DFT results

one Ir atom on free-standing graphene with a single C vacancy | rev-vdW-DF2 on r²SCAN+rVV10 geometries (remark: not checked against measurements; leaving the opening costs more) | cross-layer diffusion barrier starting at the landing site 3.44 eV
CuAu-type InGaAs$_2$, antisite In on the As sublattice, total magnetic moment 1 μB for q = +1 and 0 μB for q = 0 | HISS (remark: such values missed their lab check) | reorganisation energy λ for q = +1, starting at the q = 0 equilibrium geometry 0.23 eV | mean number of phonons emitted (Huang–Rhys factor) on relaxing in charge state +1 from the charge 0 geometry 30 | effective vibrational energy ħΩ of the charge +1 state along the +1/0 configuration coordinate 7 meV | reorganisation energy λ for q = 0, starting at the q = +1 equilibrium geometry 0.29 eV | mean number of phonons emitted (Huang–Rhys factor) on relaxing in charge state 0 from the charge +1 geometry 30 | effective vibrational energy ħΩ of the charge 0 state along the +1/0 configuration coordinate 9 meV
bare TiN(100), reaction Ru(PhEt)(Et-chd) → Ru(PhEt)* + Et-chd* (Ru(PhEt)(Et-chd) = (1-ethyl-1,4-cyclohexadiene)(ethylbenzene)ruthenium) at a full inhibitor layer of pyridine (bound by pyridine → C5H4N* + ½ H2; 4.5 per nm²), less one molecule per cell,, 1.78 nm² cell | rev-vdW-DF2//r²SCAN+rVV10 (remark: not checked against measurements; from a constrained structure, not a true saddle; its electronic state is in doubt) | E$_{TS}$ − E$_{IS}$, with the adsorbed state as initial state (IS) 4.66 eV
surface reaction HCOOH(ads) + I(ads) → HCOO(ads) + HI(ads) on Mo(110) | harmonic transition-state theory on RPBE//rev-vdW-DF2 | lg(k$_f$/s⁻¹) at 200 °C, site-normalised, unit coverages -0.5 | lg(k$_f$/s⁻¹) at 300 °C, site-normalised, unit coverages 1.8 | lg(k$_f$/s⁻¹) at 400 °C, site-normalised, unit coverages 3.4 | log10 of the reverse rate constant in s⁻¹ at 300 °C, per site at unit coverages 11.7
amorphous InGaZnO_x (In/Ga/Zn molar ratio 4/1/1), In atom (bonded to 5 O; to 4 O without the defect; 3.71 Å from the defect) at an O vacancy holding two H (charge 0; as two H on metals; the missing O was bonded to 4 In; nearest metals In at 2.2 Å, In at 2.2 Å, In at 2.2 Å, In at 2.3 Å and In at 3.7 Å) | HSE06 on r²SCAN geometries (remark: such values missed their lab check, which had only other elements; a learned potential made the glass; includes a lasting rearrangement of the glass) | indium-115 quadrupolar coupling C_Q 265 MHz
cubic diamond (carbon), As on a lattice site, ground-state configuration in each charge state | DD-r²SCAN | relaxation volume ΔV$_{rel}$ of the +1 charge state, Fermi energy at the valence band edge 10.9 Å³ | trace of the relaxation volume tensor for q = +1, E$_F$ at the CBM 11.8 Å³ | gradient of formation energy against tensile biaxial strain, (001) plane, charge +1, p-type limit (E$_F$ at VBM) -569 meV/% | formation energy strain slope, uniaxial tension ∥ [110], q = +1, E$_F$ − E$_{VBM}$ = 0 -282 meV/%
α-cristobalite SiO$_2$(101) with a single-silanol density of 4.9 nm⁻², band of the antisymmetric deformation of CH3 bonded to O (2 modes per cell) at the reacting site after the step O-H* + Si(nPr)(OMe)3 → O-Si(nPr)(OMe)2* + MeOH, 1.6 nm² supercell | PBEsol (remark: not checked against measurements; the product may have lower forms) | I$_{IR}$ per cell (E ⊥ surface) 7.0 km/mol
cyclo[C(CHCH$_3$)CHCHCHCHCH]* + O* → cyclo[C(CHCH$_2$)CHCHCHCHCH]* + OH* on Ru(10-11) | harmonic transition-state theory on rev-vdW-DF2 (remark: this method missed its lab check on barriers) | lg(k$_f$/s⁻¹) at 200 °C, site-normalised, unit coverages 0.8 | lg(k$_f$/s⁻¹) at 300 °C, site-normalised, unit coverages 2.9 | lg(k$_f$/s⁻¹) at 400 °C, site-normalised, unit coverages 4.4 | log10 of the reverse rate constant in s⁻¹ at 300 °C, per site at unit coverages 3.3
α-AlF3 (R-3c), As on F's site, in the growth that favours it most, with chemical potentials relative to the elements of 0 eV for As and -4.75 eV for F | r²SCAN with HSE06 band edges (remark: not converged with the cell's size; an unsure finite-size correction; not checked against measurements) | formation energy in the +4 charge state with the Fermi level at the valence band maximum -11.23 eV | formation energy in the +3 charge state with the Fermi level at the valence band maximum -8.10 eV | formation energy in the +2 charge state with the Fermi level at the valence band maximum -4.61 eV
Si(100)-(2×1):H (one H per dimer atom), reaction Si-H* + SiH3(NSi2H6) → Si-SiH3* + disilazane (ligand exchange on a hydrogen-ended surface), 1.18 nm² surface cell | transition-state theory on HSE06-D3(BJ)//r²SCAN+rVV10 with a ωB97M-V cluster correction (remark: not checked against measurements) | base-10 logarithm of the forward reaction rate constant (s⁻¹) from the adsorbed complex at 300 °C -4.1 | base-10 logarithm of the forward reaction rate constant (s⁻¹) from the adsorbed complex at 400 °C -1.7
a Si dangling bond (backed by three Si) near the interface of Al2O3/SiO2 on Si(001), 0.5 Å into the Si from interface 1, the upper (001) face of Si against SiO2 | HISS (remark: one site in one model; the same calculation in HSE06 failed its lab check) | trap energy E$_T$ − E$_V$ for the 0/-1 transition, referenced to the Si valence band 1.14 eV
polar o-Hf$_{0.5}$Zr$_{0.5}$O$_2$ with 3.12% of the cations replaced by Sr and 1.56% of the O sites left vacant as compensation, (111)-oriented film at -2% biaxial strain, single Zr$_{16}$Hf$_{15}$SrO$_{63}$ special quasirandom structure | r²SCAN+rVV10 | average Bader charge per Sr atom 1.59 e | average Bader charge per Hf atom 2.72 e | average Bader charge per Zr atom 2.68 e | average Bader charge per O atom -1.35 e
gaseous Si(O)Me, name: methyloxosilicon | binary-encounter-Bethe (BEB) theory on Hartree-Fock orbitals with an ωB97M-V threshold (remark: not checked against measurements) | total cross section for ionization by electron impact at 70 eV 7.25 Å² | total cross section for ionization by electron impact at 100 eV 7.10 Å² | total cross section for ionization by electron impact at 200 eV 5.68 Å² | total cross section for ionization by electron impact at 500 eV 3.35 Å² | total cross section for ionization by electron impact at 1000 eV 2.03 Å²
cubic yttrium(III) oxide, Ni-for-Y substitution, ground-state configuration in each charge state | r²SCAN (remark: the supercell may bias an open shell's anisotropy; not checked against measurements) | lowest principal value of the force dipole tensor at defect charge q = -1, Fermi level at the top of the valence band (positive when it dilates the crystal) -8.3 eV | intermediate principal value of the elastic dipole tensor (positive = expansive) for charge state -1, Fermi level at the VBM -8.3 eV | maximum principal elastic dipole, charge -1, E$_F$ − E$_{VBM}$ = 0 (positive for expansion) -4.1 eV
gas-phase reaction HBr → Br + H | optB88-vdW//PBE0-D3(BJ) (remark: not checked against measurements) | ΔH$_r$(T = 298 K) 362.9 kJ mol⁻¹
an O vacancy in amorphous In-Zn oxide (In:Zn = 1:5), 150-atom sample no. 5, Fermi level at the conduction band minimum, against ½O2 | HSE06 (relaxed in HSE06) (remark: a learned potential made the glass; not checked against measurements; the highest saddle's energy is only estimated) | formation plus migration energy for long-range diffusion, from the lowest-energy site, charge state +2 3.61 eV
amorphous InGaZnO_x (In/Ga/Zn molar ratio 1/3/6), Ga atom (bonded to 5 O; 3.72 Å from the defect) at interstitial H (charge -1; as H on metal; nearest metals Ga at 1.6 Å, Ga at 2.3 Å, Zn at 2.6 Å, Zn at 3.1 Å and Zn at 3.3 Å) | r²SCAN (remark: such values missed their lab check; a learned potential made the glass; usually not the lowest form at this charge) | ⁷¹Ga QCC (C_Q) 14.8 MHz | η (EFG) 0.34
polar o-phase ZrO$_2$ with Ce replacing 12.5% of the cations plane by plane, in adjacent cation planes normal to its a axis, unstressed, Zr$_{28}$Ce$_4$O$_{64}$ simulation cell, polarization switching of 32 f.u. along the lowest unconstrained path identified | LDA (remark: not checked against measurements) | energy barrier for polarization reversal 12.5 meV per formula unit
polar o-ZrO$_2$ with 3.12% of the cations replaced by Be and 1.56% of the O sites left vacant as compensation, zero stress, single Zr$_{31}$BeO$_{63}$ SQS, single domain, axis 1 ∥ long axis, axis 3 ∥ P (fluorite reference) | PBEsol (remark: not checked against measurements; uncertain, as one strain is very soft) | piezo coefficient d33 -11.7 pm/V | piezo coefficient d31 5.7 pm/V | piezo coefficient d32 -9.6 pm/V | piezo coefficient d15 8.8 pm/V | piezo coefficient d24 16.3 pm/V
monoclinic ZrO2 (P21/c), Si on Zr's site | r²SCAN | number of unpaired electrons (q = 0) 0.0 | number of unpaired electrons (q = -1) 1 | number of unpaired electrons (q = -2) 0.0 | μ_Si in the PAW sphere at defect charge state q = -1 0.35 Bohr magnetons
InGaZnO$_4$ quenched into the amorphous state at 270 K ps⁻¹, Zn atom (bonded to 4 O; 3.99 Å from the defect) at interstitial H (charge +1; as a hydroxyl; nearest metals Zn at 2.6 Å, In at 2.6 Å, In at 2.7 Å, Ga at 3.4 Å and Ga at 3.4 Å) | HSE06 on r²SCAN geometries (remark: such values missed their lab check; a learned potential made the glass) | electric quadrupole interaction constant C_Q(⁶⁷Zn) 10.6 MHz
copper (Fm-3m), cleavage through a sheet of Ag on Cu sites in the (111) plane, silver sheet concentration 4.52/nm², equivalent to 1 in every 4 primitive planar cells, neutral supercell, to be split at an interlayer distance of 2.06 Å, Ag in the still intact crystal | r²SCAN | QTAIM atomic charge q(Ag) -0.17 e | shortest Ag-Cu interatomic distance 2.527 angstrom | out-of-plane expansion at the sheet 0.16 angstrom
amorphous In-Zn oxide (In:Zn = 1:3), Zn atom (bonded to 4 O; 2.39 Å from the defect) at an O vacancy holding one H (charge +1; as H on metal; the missing O was bonded to 1 In and 3 Zn; nearest metals Zn at 1.9 Å, Zn at 2.0 Å, In at 2.3 Å, Zn at 2.4 Å and Zn at 3.1 Å) | LAK on r²SCAN geometries (remark: such values missed their lab check; a learned potential made the glass) | electric quadrupole interaction constant C_Q(⁶⁷Zn) 41.0 MHz
process HfCl$_3$(O$_2$CH)(g) + e⁻ → HfCl$_2$(O$_2$CH)(g) + Cl⁺(g) + 2e⁻ | B2GP-PLYP-D3(BJ)//ωB97X-D3(BJ) (remark: not checked against measurements) | thermodynamic energy threshold E$_{thr}$ at 0 K 18.12 eV